HSE06+D3 gives CH6N4O4 (space group P21/c) (at 2 GPa) a calculated smallest direct gap of 3.679 eV.
LDA predicts that BaAg2Al (space group Cmcm) has a calculated energy gap of 0.0 eV.
MACE-MPA-0 (machine-learned potential) gives Sc3CuGa3Ge2 (space group P-62m) a lowest zone-centre optic mode frequency (negative when imaginary) of 93.22 cm^-1.
SCAN predicts that CdCuTiSe4 (space group I-4) has a D(E) averaged from about 0.2 eV below to about 0.2 eV above EF of 0.733 states/eV per atom.